First-principles data

* InGaZnO4 in P2/m, Al on Zn's site next to Ga on Zn's site, an ordered alloy: PBE0 association energy ((Al_Zn-Ga_Zn)⁺² from Al_Zn⁺¹ + Ga_Zn⁺¹, energy released on pairing) -0.43 eV
* platinum aluminum phosphide (Pt₅AlP) in #123, (101) surface plane, top layer a half layer of Pt, then Pt and Pt: r²SCAN direction-averaged surface stress (tensile positive) 1.4 N/m
* YSbOSe₂ in #129: r2SCAN+rVV10 E_exf 29.3 meV/Å^2, per-atom exfoliation energy 46 meV atom⁻¹, work function of the layer 4.52 eV, monolayer thickness between outermost atomic centers 11.22 angstrom, monolayer strain on release from the crystal -0.2 %
* PZT 25/75 (Pb₄ZrTi₃O₁₂) in #107, substitutional aluminum impurity at the titanium site, site 4b at 0 0.5 0.27: r2SCAN with HSE06 band edges (remark: further charges may be stable) zero-phonon line (ZPL) for electron capture at q = 0 3.05 eV, Franck–Condon shift for electron capture at charge 0 0.98 eV, average vibrational quantum for electron capture by a centre of charge 0 42 meV, lower limit of the Huang-Rhys parameter for electron capture at q = 0 23.1, classical CC-diagram barrier to nonradiative electron trapping by a defect of charge 0 1.10 eV, vertical emission energy for radiative electron capture by the 0 state 2.08 eV
* InAlSb2 in R3m, Eu on In's site, in the growth that favours it most: r2SCAN+rVV10 with HSE06 band edges (remark: further charges may be stable) E_form at the VBM (q = 0) 2.15 eV, E_form at the VBM (q = -1) 2.43 eV, E_form at the VBM (q = -2) 4.12 eV
* zinc-blende SiGe, complex of a silicon vacancy and a substitutional phosphorus impurity at the germanium site, an ordered alloy: HSE (remark: another spin is within 0.1 eV) total spin moment for q = -1 2 μB
* BeCdGe₂P₄ in #82, germanium-on-cadmium antisite, in the growth that favours it most: r2SCAN with HSE06 band edges (remark: further charges may be stable) E_form at the VBM (q = +2) -1.14 eV, E_form at the VBM (q = +1) 0.06 eV, E_form at the VBM (q = 0) 1.47 eV
* FeIn(BO3)2 in R-3, (01-12) surface, ending in half a plane of O over half a plane of B2O2, half a plane of O and FeIn: r2SCAN+U perpendicular relaxation of the outermost oxygen atoms away from the slab's central plane -1.82 angstrom
* quartz (silica) in #154, complex of a copper interstitial defect and a substitutional boron impurity at the silicon site: HSE (remark: the host may rearrange around B_Si–Cu_i(-2)) total spin moment for q = -2 0 μB
* tetragonal rutile tin dioxide, substitutional calcium impurity at the tin site: PBE0 (remark: the host may rearrange around Ca_Sn(+2)) (+2/+1) thermodynamic transition level above the valence band edge 0.50 eV
* Ni3Si in Pm-3m, dilute Mg solute: r²SCAN (remark: it replaces Si) heat of solution ΔH_sol at the solubility limit 0.47 eV, ΔV 4.5 Å³ per solute atom
* chromium tin oxide (CrSnO₄) in #65, (010) surface plane, top layer O, then CrSnO₂: r²SCAN specific surface energy 0.90 J m⁻²
* SRO (SrRuO₃) in #12, (100) surface plane, top layer O, then Sr, from the bulk band edges: r²SCAN electron affinity (EA) 3.22 eV
* monoclinic aluminum niobate, (001) surface plane, top layer O, then AlO: r²SCAN specific surface energy 0.59 J m⁻²
* intermetallic SmCoIn₅ in #123, (112) surface plane, top layer 2 In, then SmCoIn: r²SCAN E_vac − EF 4.15 eV
* sinoite (disilicon dinitride oxide), complex of an oxygen-on-nitrogen antisite and a nitrogen-on-oxygen antisite: PBE0 association energy ((N_O-O_N)⁺¹ from N_O⁰ + O_N⁺¹, energy released on pairing) 0.05 eV, association energy ((N_O-O_N)⁰ from N_O⁻¹ + O_N⁺¹, energy released on pairing) 1.05 eV, association energy ((N_O-O_N)⁻² from N_O⁻¹ + O_N⁻¹, energy released on pairing) 0.12 eV